Computed values

compound  case  theory  minimum Si-S distance between adsorbate Si and surface S [Å]  maximum adsorption-induced Si–Cl bond length change [Å]
SiCl2 on a free-standing MoS2 monolayer  coverage 0.72 × 10¹⁴ cm⁻², molecular state  r²SCAN+rVV10  2.65  0.023